Calculated properties

At the DFT-r2SCAN level, Hf2CS MAX phase(0001) shows a r²SCAN adsorption energy of H of -1.395 eV. At the DFT-r2SCAN level, a (010)-oriented surface of orthorhombic manganese iron germanide (Mn4FeGe) in #65 shows a r²SCAN adsorption energy of H of -0.45 eV, a r²SCAN adsorption energy of Cl of -2.02 eV and a hydrogen adsorption energy minus chlorine adsorption energy with the r2SCAN meta-GGA functional of 1.58 eV. At the DFT-r2SCAN level, a (001)-oriented surface of tetragonal zirconium tantalum nitride (ZrTa2N) in #129 shows a r²SCAN adsorption energy of H of 0.19 eV, an E_ads of OH (r2SCAN) of -1.245 eV and a difference in adsorption energy (H minus OH) at the r2SCAN level of 1.43 eV. At the DFT-r2SCAN level, the (0001) surface of Hf2PbC in P63/mmc shows a r²SCAN adsorption energy of H of -1.58 eV. At the DFT-r2SCAN level, a (0001)-oriented surface of hexagonal zirconium aluminum carbide (Zr4AlC3) in #194 shows a r²SCAN adsorption energy of H of -1.47 eV. According to DFT-r2SCAN, a (21-31)-oriented surface of hexagonal niobium cobalt phosphide (Nb2Co4P3) in #189 has a r²SCAN adsorption energy of H of -0.90 eV, an E_ads of CH3 (r2SCAN) of -0.36 eV and a difference in adsorption energy (H minus CH3) at the r2SCAN level of -0.54 eV. At the DFT-r2SCAN level, a (001)-oriented surface of orthorhombic barium copper oxide (BaCu3O4) in #65 shows a r²SCAN adsorption energy of H of -0.44 eV, an E_ads of CO (r2SCAN) of -0.56 eV and a difference in adsorption energy (H minus CO) at the r2SCAN level of 0.12 eV. At the DFT-r2SCAN level, a (010)-oriented surface of orthorhombic yttrium telluride (Y2Te5) in #63 shows a r²SCAN adsorption energy of H of 1.19 eV. At the DFT-r2SCAN level, a (11-21)-oriented surface of hexagonal YAgSn intermetallic in #189 shows a r²SCAN adsorption energy of H of -0.83 eV, a r²SCAN adsorption energy of Cl of -2.90 eV and a hydrogen adsorption energy minus chlorine adsorption energy with the r2SCAN meta-GGA functional of 2.07 eV. At the DFT-r2SCAN level, Pd5Se2 in C2/c shows a r²SCAN adsorption energy of H of -0.39 eV. According to DFT-r2SCAN, a (10-10)-oriented surface of hexagonal SrAg5 intermetallic in #191 has a r²SCAN adsorption energy of H of -0.44 eV, an E_ads of OOH (r2SCAN) of 1.427 eV and a difference in adsorption energy (H minus OOH) at the r2SCAN level of -1.86 eV. At the DFT-r2SCAN level, a (021)-oriented surface of orthorhombic Y2Pt4Ga3 intermetallic in #64 shows a r²SCAN adsorption energy of H of -0.52 eV, an E_ads of OOH (r2SCAN) of 2.14 eV and a difference in adsorption energy (H minus OOH) at the r2SCAN level of -2.66 eV.